First-principles data

crystal, space group, functional, cell volume per atom [Å3/atom]
MgCdSe2, Pc, r2SCAN, 26
Ga3AlBAs5, "R3m, #160", r2SCAN, 21